DFT results

Calculations on C_P in Co2YP2 (No. 164) (1 of 12 replaced) with GGA-PBEsol yield a density of states within about 0.4 eV of the Fermi energy of 0.659 states/eV per atom.
With EV93, we obtain for a (001)-oriented surface of Cd3O2Cl2 (No. 14) (8.9-Å-thick slab) a calculated E_g of 2.03 eV.
Calculations on Sr_Ti in MoSi2-type PdTi2 (1 of 18 replaced) with GGA-PBEsol yield a density of states within about 0.4 eV of the Fermi energy of 0.869 states/eV per atom.
Calculations on a (10-10)-oriented surface of SnZn3Y4 (No. 166) (4.4-Å-thick slab) with HSEsol yield a calculated E_g of 0.00 eV.
With B3LYP, we obtain for O_F (site 1 of 3) in ZnCuF5 (No. 15) (1 of 20 replaced) (remark: not the ground state) a calculated ε(lowest unoccupied) − ε(highest occupied) of 2.278 eV, a total spin moment per cell of 9 Bohr magnetons and a largest single-site spin moment (m_max) of 1.282 Bohr magnetons.
Calculations on TaZr5Hf2ON7 (No. 1) (far configuration) with GGA-PBEsol (remark: doubtful: the reference from which the result counts may be unsound) yield a pair interaction energy (negative = attractive) of 0.260 eV.
With r²SCAN, we obtain for Au_Pd in Ag2PdCa3 (No. 123) (1 of 4 replaced) a substitutional energy of -0.23 eV.
Calculations on a (110)-oriented surface of BiNa2Cs (No. 225) (8.6-Å-thick slab) with r²SCAN yield an average nearest-neighbor distance of 3.405 Å, a z_max − z_min of the slab's atomic positions of 6.632 Å and a minimum nearest-neighbour distance of 3.195 Å.
Calculations on Ge substituting for O (site 7 of 9) in Ba2V3O9 (P21) (1 in 18) with optB86b-vdW yield a calculated widest band gap in the vicinity of the Fermi level of 1.877 eV and a calculated ε(lowest unoccupied) − ε(highest occupied) of 0.159 eV.
With r²SCAN, we obtain for Pt_i (q = 0) in Sn3ZnPt4Ca2 (No. 115) (30-atom cell, chemical potentials of the pure elements) a formation enthalpy of 0.57 eV.
With optB88-vdW, we obtain for Pb_Al (11-fold site) in delta-Al3Pd2 (1 of 27 replaced) (remark: doubtful: it includes the strain energy of another functional's geometry) a substitutional energy of 1.79 eV.
With r²SCAN, we obtain for GaAl3P3Sb (No. 38) a volume per atom of 22.5 A^3/atom.